First-principles data

Within r2SCAN+U, Ag2NiF6 (P42/mnm) (remark: has imaginary modes) is found to have a most negative vibrational frequency of the lattice of -98 cm-1.
AgPbOBr (P4/nmm) was studied in r2SCAN+rVV10 (remark: has imaginary modes), where its most negative vibrational frequency of the lattice equals -35 cm-1, its maximum phonon wavenumber equals 507 cm-1 and its highest LO phonon frequency at Γ equals 506 cm-1.
Within r²SCAN, Ba₃Ru₂IrO₉ (R3̄m) (remark: has imaginary modes) is found to have a most negative vibrational frequency of the lattice of -30 cm-1.
Ba2LaHfO6 (C2/m) was studied in r²SCAN (remark: has imaginary modes), where its most negative vibrational frequency of the lattice equals -33 cm-1.